Q: What does r2SCAN+rVV10 give for monoclinic GaAlSe3 (Cc, #9)?
A: The conduction-band density of states effective mass is 0.23 m_0, the m*_e along the lightest axis is 0.18 m_0, the electron effective mass in the heaviest direction is 0.28 m_0, the interband spacing to the next-higher band at the electron band edge is 0.36 eV, the hole DOS mass is 2.49 m_0 and the hole effective mass in the lightest direction is 0.52 m_0.

Q: What does r2SCAN+D4 give for rhombohedral Ag2ZrBr6 (R-3, #148)?
A: The conduction-band density of states effective mass is 8.07 m_0, the minimum interband spacing to the next-higher band over near-edge electron states is 0.17 eV, the m*_e along the lightest axis is 1.11 m_0, the interband spacing to the next-higher band at the electron band edge is 0.33 eV, the hole DOS mass is 9.72 m_0 and the minimum energy spacing between the highest and second-highest valence bands near the band edge is 0.00 eV.

Q: What does DFT (r2SCAN) give for monoclinic zinc tungsten oxide?
A: The conduction-band density of states effective mass is 1.54 m_0, the m*_e along the lightest axis is 1.11 m_0, the electron effective mass in the heaviest direction is 2.87 m_0, the interband spacing to the next-higher band at the electron band edge is 0.86 eV, the hole DOS mass is 6.84 m_0 and the hole effective mass in the lightest direction is 1.67 m_0.

Task: estimate the r2SCAN+rVV10 result for trigonal In2PSBr (P3m1, #156).
Answer: conduction-band density of states effective mass 0.17 m_0, m*_e along the lightest axis 0.16 m_0, electron effective mass in the heaviest direction 0.21 m_0, interband spacing to the next-higher band at the electron band edge 1.76 eV, hole DOS mass 2.15 m_0 and hole effective mass in the lightest direction 0.71 m_0

Task: estimate the r2SCAN+rVV10 result for rhombohedral InNbO3 (R-3, #148).
Answer: conduction-band density of states effective mass 8.44 m_0, m*_e along the lightest axis 2.03 m_0, electron effective mass in the heaviest direction 2.31 m_0, interband spacing to the next-higher band at the electron band edge 0.36 eV, hole DOS mass 0.70 m_0 and hole effective mass in the lightest direction 0.45 m_0

Task: estimate the r2SCAN+rVV10 result for monoclinic SrLu2Po4 (P2/m, #10).
Answer: conduction-band density of states effective mass 0.56 m_0, m*_e along the lightest axis 0.23 m_0, electron effective mass in the heaviest direction 2.92 m_0, interband spacing to the next-higher band at the electron band edge 1.24 eV, hole DOS mass 0.45 m_0 and hole effective mass in the lightest direction 0.21 m_0

Task: estimate the r2SCAN+rVV10 result for tetragonal CuInGeSe4 (I-4, #82).
Answer: conduction-band density of states effective mass 0.13 m_0, m*_e along the lightest axis 0.14 m_0, electron effective mass in the heaviest direction 0.15 m_0, interband spacing to the next-higher band at the electron band edge 1.15 eV, hole DOS mass 1.45 m_0 and hole effective mass in the lightest direction 0.82 m_0

Task: estimate the DFT (r2SCAN) result for tetragonal Li2BaTa2O7 (I4/mmm, #139).
Answer: conduction-band density of states effective mass 1.18 m_0, m*_e along the lightest axis 0.31 m_0, interband spacing to the next-higher band at the electron band edge 0.09 eV, hole DOS mass 3.61 m_0, hole effective mass in the lightest direction 2.00 m_0 and effective hole mass m_h* along the direction of largest mass 5.71 m_0